{"formula": "P4̄m2 AlInAs₂(112) [zincblende (110)]/P6₃/mmc WS₂(0001) stack", "xc": "r2SCAN+rVV10 with HSE06 band edges", "VBO (film relative to the substrate) [eV]": 0.104, "CBO (film relative to the substrate) [eV]": -0.00182}
{"formula": "Pm3̄m ThRh₃(110) deposited on Pbca PdS₂(001)", "xc": "r2SCAN+rVV10 with HSE06 band edges", "remark": "this method failed a lab check: a barrier's change between two metals on one substrate", "φBn [eV]": 0.364, "φBp [eV]": 0.541}
{"formula": "F4̄3m CdS(110)/Pm3̄m BaSnO₃(110) junction", "xc": "r2SCAN+rVV10", "ideal work of separation [J/m2]": 1.32, "d_min (film–substrate) [Å]": 2.48, "dipole-induced potential shift at the interface [eV]": 0.386}
{"formula": "P6₃/mmc InGaO₃(0001)/P6₃/mmc GaSe(0001) junction", "xc": "r2SCAN+rVV10", "ideal work of separation [J/m2]": 0.273, "d_min (film–substrate) [Å]": 3.17, "dipole-induced potential shift at the interface [eV]": -0.782}
{"formula": "R-3m CaGa2As2(10-14) on Pm-3m SrTiO3(100)", "xc": "r2SCAN+rVV10 with HSE06 band edges", "VBO (film relative to the substrate) [eV]": 4.04, "CBO (film relative to the substrate) [eV]": 1.11}
{"formula": "P3̄m1 SiTe₂(011̄1) deposited on Fm3̄m PbSe(100), coincidence cell 2", "xc": "r2SCAN+rVV10 with HSE06 band edges", "remark": "this method failed a lab check: a barrier's change between two metals on one substrate", "φBp [eV]": -0.145}
{"formula": "Nb(110)/1L-InSe contact", "xc": "r2SCAN+rVV10", "remark": "the sheet didn't stay whole", "unrelaxed interfacial cleavage energy [J/m2]": 3.88, "interfacial separation d_int [Å]": 1.99, "contact work function [eV]": 4.72, "vacuum level shift on adding the 2D layer [eV]": 0.526}
{"formula": "Pm3̄m ScPt₃(100)/P4₂/mnm TiO₂(100) junction", "xc": "r2SCAN+rVV10", "remark": "this method failed a lab check: work of separation", "ideal work of separation [J/m2]": 1.63}
{"formula": "monolayer MoS2 on Td-WTe2", "xc": "r2SCAN+rVV10", "unrelaxed interfacial cleavage energy [J/m2]": 0.273, "interfacial separation d_int [Å]": 3.42, "contact work function [eV]": 4.55, "vacuum level shift on adding the 2D layer [eV]": 0.149}
{"formula": "R3̄c InF₃(011̄2)/F4̄3m GaAs(110) stack", "xc": "r2SCAN+rVV10 with HSE06 band edges", "VBO (film relative to the substrate) [eV]": -5.27, "CBO (film relative to the substrate) [eV]": -0.133}
{"formula": "Fm3̄m Ir(111)/Fm3̄m Rb₂PtCl₆(111) junction", "xc": "r2SCAN+rVV10", "d_min (film–substrate) [Å]": 2.49, "dipole-induced potential shift at the interface [eV]": 0.838}
{"formula": "Fm3̄m Al(100)/Pna2₁ BiInO₃(100) junction", "xc": "r2SCAN+rVV10", "d_min (film–substrate) [Å]": 1.82, "dipole-induced potential shift at the interface [eV]": 0.168}
{"formula": "UMn₆Ge₆", "sg": "Immm, no. 71", "xc": "r2SCAN", "remark": "the magnetic order is undecided", "maximum magnetic moment on an individual atom [Bohr magnetons]": 2.60, "net magnetization [T]": 0.706, "absolute DOS spin polarization at EF [%]": 15, "FM stabilisation energy against the most favourable competing order [meV per magnetic atom]": -25}
{"formula": "InGaAs₂(110) contacted by La", "xc": "r2SCAN", "specific interfacial energy [J/m2]": -3.36}
{"formula": "R3̄m B(101̄1)/Fm3̄m SrO(100) junction", "xc": "r2SCAN+rVV10", "ideal work of separation [J/m2]": 1.77, "d_min (film–substrate) [Å]": 1.46, "dipole-induced potential shift at the interface [eV]": 4.63}
{"formula": "Fd3̄m Mg₂GeO₄(110)/P4̄3m Cu₃TaSe₄(110) junction", "xc": "r2SCAN+rVV10", "ideal work of separation [J/m2]": 1.34, "d_min (film–substrate) [Å]": 2.05}
{"formula": "Cmcm YGe₃(001) deposited on R3̄m RbTmO₂(0001)", "xc": "r2SCAN+rVV10 with HSE06 band edges", "remark": "this method failed a lab check: a barrier's change between two metals on one substrate; 4f levels left out", "φBn [eV]": 4.34, "φBp [eV]": 0.774}
{"formula": "InO", "sg": "I4/mmm, no. 139", "xc": "r2SCAN", "computed band gap [eV]": 1.07}
{"formula": "I4/mmm Sr₄As₂O(001)/Pm3̄m BaSnO₃(100) stack", "xc": "r2SCAN+rVV10 with HSE06 band edges", "VBO (film relative to the substrate) [eV]": 3.33, "CBO (film relative to the substrate) [eV]": 2.49}
{"formula": "P6₃/mmc Ho(101̄0)/C2/c Y₂SiO₅(201̄) junction", "xc": "r2SCAN+rVV10", "d_min (film–substrate) [Å]": 2.15, "dipole-induced potential shift at the interface [eV]": 1.30}
{"formula": "P4/nmm BiOBr(001)/P6₃/mmc MoSe₂(0001) junction", "xc": "r2SCAN+rVV10", "ideal work of separation [J/m2]": 0.259, "d_min (film–substrate) [Å]": 3.69, "dipole-induced potential shift at the interface [eV]": -0.0202}
{"formula": "Fm-3m Ag(100) on R-3m NaYS2(10-14)", "xc": "r2SCAN+rVV10 with HSE06 band edges", "remark": "this method failed a lab check: a barrier's change between two metals on one substrate", "φBn [eV]": 0.733, "φBp [eV]": 2.45}
{"formula": "Rh(001)–scheelite-type CaWO₄(001) interface", "xc": "r2SCAN+rVV10 with HSE06 band edges", "φBn [eV]": 1.93}
{"formula": "P3̄m1 CaMg₂N₂(0001)/P4₂/mnm MgF₂(100) junction, coincidence cell 2", "xc": "r2SCAN+rVV10", "ideal work of separation [J/m2]": 0.638, "d_min (film–substrate) [Å]": 2.02, "dipole-induced potential shift at the interface [eV]": -0.842}
{"formula": "Cmcm ZrSi₂(010)/R3̄c LaAlO₃(011̄2) junction, coincidence cell 3", "xc": "r2SCAN+rVV10", "d_min (film–substrate) [Å]": 1.99}
{"formula": "P6₃/m Ca₅P₃O₁₂F(112̄0)/P4₂/nmc ZrO₂(100) stack", "xc": "r2SCAN+rVV10 with HSE06 band edges", "VBO (film relative to the substrate) [eV]": -0.571, "CBO (film relative to the substrate) [eV]": 1.28}
{"formula": "F4̄3m ScAuSn(110)/Fm3̄m SnTe(110) stack", "xc": "r2SCAN+rVV10 with HSE06 band edges", "VBO (film relative to the substrate) [eV]": 0.214, "CBO (film relative to the substrate) [eV]": 0.115}
{"formula": "P4₂/mnm MoO₂(100)/R3̄m RbNdO₂(0001) junction", "xc": "r2SCAN+rVV10", "remark": "this method failed a lab check: work of separation", "ideal work of separation [J/m2]": 0.565}
{"formula": "MgI₂/MoSi₂N₄ heterobilayer", "xc": "r2SCAN+rVV10 with HSE06 band edges", "CBO (top layer relative to the bottom layer) [eV]": 1.08}
{"formula": "R3̄m KNdS₂(0001)/R3̄c Al₂O₃(0001) stack", "xc": "r2SCAN+rVV10 with HSE06 band edges", "remark": "4f levels left out", "VBO (film relative to the substrate) [eV]": 2.70, "CBO (film relative to the substrate) [eV]": -2.43}
{"formula": "Imm2 Cu₂SnTe₃(010)/I4/m Ba₂CaWO₆(001) junction, coincidence cell 2", "xc": "r2SCAN+rVV10", "d_min (film–substrate) [Å]": 1.93, "dipole-induced potential shift at the interface [eV]": 2.45}
{"formula": "P3̄m1 HfSe₂(0001)/Fm3̄m CaF₂(111) stack", "xc": "r2SCAN+rVV10 with HSE06 band edges", "VBO (film relative to the substrate) [eV]": 3.31, "CBO (film relative to the substrate) [eV]": -5.18}